Cu3Al (space group Pmmn), antisite disorder, long-range atomic order 0.75, ordered limit 1, random limit 0 | LDA on PBEsol geometries | density of states at the Fermi level 0.32 states/(eV atom) | energy above the perfect crystal 0.036 eV/atom